Simulation summary

Within r2SCAN, In<sub>7</sub>SrK<sub>2</sub> (Cmcm) (crystal structure from r²SCAN, cell edges a, b, c in order of increasing length) is found to have a specific Sharvin conductance, (001) plane of 0.147 ×10¹⁵ S/m², a specific Sharvin conductance, (100) plane of 0.201 ×10¹⁵ S/m², a specific Sharvin conductance, (010) plane of 0.160 ×10¹⁵ S/m², a specific Sharvin conductance, (110) plane of 0.196 ×10¹⁵ S/m², a specific Sharvin conductance, (101) plane of 0.200 ×10¹⁵ S/m² and a specific Sharvin conductance, (011) plane of 0.167 ×10¹⁵ S/m².